First-principles data

1. Mn5As [Cmmm]: r²SCAN absorption of a small sphere in water (400 to 700 nm) 14 μm²/μm³, absorption of a small sphere in water (700 to 1350 nm) 5.5 μm²/μm³
2. TaV2N [C2/m]: r²SCAN absorption of a small sphere in water (400 to 700 nm) 11 μm²/μm³, absorption of a small sphere in water (700 to 1350 nm) 4.1 μm²/μm³
3. Mg5Pt3 [C2/m]: r²SCAN absorption of a small sphere in water (400 to 700 nm) 23 μm²/μm³, absorption of a small sphere in water (700 to 1350 nm) 3.7 μm²/μm³
4. Y3PdGa5 [P-62m]: r²SCAN absorption of a small sphere in water (400 to 700 nm) 12 μm²/μm³, absorption of a small sphere in water (700 to 1350 nm) 3.6 μm²/μm³